According to rev-vdW-DF2 on r²SCAN+rVV10 geometries, the reaction Si-F + H2O → Si-OH + HF of one molecule with one Si-F bond in fluorosilicate glass (SiOF) with 7% F (modelled as Si36F8O68) (at one 1.59 Å bond picked for a low transition state, with the attacked Si bonded to 1 F and 3 O, and the leaving F to 1 Si) (remark: barely checked against measurements; the glass is a bond-switching model; probably about 0.2 eV too low, to judge by coupled cluster on molecules) has an energy of the transition state with respect to the separated reactants (free molecule and glass) of 0.65 eV and an E_act with respect to the molecule's most favorable state next to the bond of 0.96 eV.

At the r²SCAN+rVV10 level, the reaction Si-N + NH3 → Si-NH2 + H-N of one molecule with one Si-N bond in a-Si₄O₅N₂ (one 1.81 Å Si-N bond singled out for a low TS, attacked Si center bearing 2 O and 2 N, outgoing N attached to 3 Si with its other bonds 86° and 150° from the one that breaks) (remark: not checked against measurements; a learned potential made the glass; other bonds change too) shows an encounter complex energy relative to the infinitely separated molecule and glass of -0.97 eV.

According to RPBE//rev-vdW-DF2, the reaction Ir(EtCp)(CO)2* + O* → Ir(CO)2* + cyclo[C(CH2CH3)(O)CHCHCHCH]* on Ir(111) (remark: the saddle is only one stage's, and another may be higher; a lower path, on which other bonds change too, may exist; a much lower path may exist; DFT didn't follow the whole path) has an activation barrier from reactants adsorbed at infinite separation of 1.48 eV.

According to ωB97M-V//ωB97X-D3(BJ), gaseous ZnEt(NEtMe) (name: ethyl(ethylmethylamido)zinc) has a N 2p contribution to the hole orbital after ionisation without geometry relaxation of 75 %, a H 1s contribution to the hole orbital after ionisation without geometry relaxation of 18 % and a root-mean-square radius of the orbital emptied on vertical ionisation of 1.5 angstrom.

At the r²SCAN+rVV10 level, the reaction MoO2Cl2 → MoOCl2* + O* at a full inhibitor layer of butylamine (bound by BuNH2 → C4H10N* + ½ H2; 5.9 per nm²), less one molecule per cell, on bare Mo(110) surface (in-plane cell area 1.54 nm²) (remark: not checked against measurements; the top may be a constrained point on the way into the layer) shows an apparent barrier (transition state vs. separated reactants) of -0.83 eV and an inhibitor-induced shift in transition-state energy (inhibited minus uninhibited surface, each at its best site) of 4.33 eV.

According to PBE0-D3(BJ)/SMD//B3LYP-D4, the aqueous cleavage of the Si-N bond of Si(NH2)3-N(SiH3)2 (a cluster model of silicon nitride) by NH2OH (by its O) (3 additional explicit H₂O, etchant at 1 mol L⁻¹, associative reaction path) (remark: this method missed its lab check; ωB97M-V's Si-N barriers are far below those from measured etch rates) has a Gibbs free energy of activation ΔG‡ at 25 °C for the greatest climb from the reactants or any previously reached minimum of 66.4 kJ/mol and a log₁₀(k_TST/s⁻¹) per bond (25 °C, [etchant] = 1 M) of 1.2.

At the PBE0-D3(BJ)/SMD//B3LYP-D4 level, the aqueous cleavage of the Si-O bond of Si(OSiH3)2(CH3)-OSiH3 (a cluster model of a low-k organosilicate) by H2O2 (keeping its O-O bond) (3 additional explicit H₂O, etchant at 1 mol L⁻¹, associative reaction path) (remark: this method missed its lab check) shows a Gibbs free energy of activation ΔG‡ at 25 °C for the greatest climb from the reactants or any previously reached minimum of 107.7 kJ/mol and a log₁₀(k_TST/s⁻¹) per bond (25 °C, [etchant] = 1 M) of -6.1.

At the r²SCAN+rVV10 level, a pristine In–O bond near the a-SiO₂/a-InGaZnO₄ interface (structural model 2) (0.4 Å into the amorphous SiO2 from interface 1, total charge 0, reaction: In-O + HF → In-F + H-O) (remark: one path at one site in one model; the bonds that change differ from those named; the end is hardly a minimum; not checked against measurements) shows an energy change from the isolated neutral site and gaseous HF to the final state of 0.85 eV.

According to r2SCAN, Cu (copper) (Fm3̄m) (relaxed [100] tensile loading at a fixed hydrostatic pressure of 8 GPa, with the pressurized crystal as the stress and strain reference) (remark: past the first instability in r2SCAN) has a separation of the neighboring copper atoms pulled apart most under tensile loading to 25% strain of 2.756 angstrom, a separation of the neighboring copper atoms pulled apart most under tensile loading to 27.5% strain of 2.788 angstrom, a separation of the neighboring copper atoms pulled apart most under tensile loading to 30% strain of 2.821 angstrom, a separation of the neighboring copper atoms pulled apart most under tensile loading to 32.5% strain of 2.855 angstrom, a separation of the neighboring copper atoms pulled apart most under tensile loading to 35% strain of 2.890 angstrom and a separation of the neighboring copper atoms pulled apart most under tensile loading to 37.5% strain of 2.924 angstrom.

At the ωB97X-D3(BJ) level, gaseous AlMe2(O2CH) (name: (formato)dimethylaluminium) shows an Al–C distance (center to ligand) of 1.943 angstrom, an Al–O distance (center to ligand) of 1.939 angstrom, a θ_C-Al-C of 126 °, a θ(C–Al–O) of 112 ° and a θ_O-Al-O of 68 °.

At the HSE06 level, Mg at an interstitial site in sinoite (disilicon dinitride oxide) (atoms exchanged with reservoirs of the pure elements) (remark: a lower state may be missing; not checked against measurements) shows a ΔHf (EF = E_VBM + Eg/2) of 1.42 eV, an energetically most favorable charge state, Fermi level halfway between VBM and CBM of 2 e, an E_form at the VBM (q = +2) of -5.17 eV and an E_form at the VBM (q = 0) of 3.44 eV.

At the ωB97X-D3(BJ) level, the gas-phase protolysis MoH2Cp2 + HCOOH → MoH2(HCOO)Cp + CpH (remark: a ground state's spin is unsure) shows a reaction entropy change ΔS at 298 K and a pressure of 1 bar of 49.4 J/(mol K) and a ΔZPVE from reactants to products of -12.9 kJ/mol.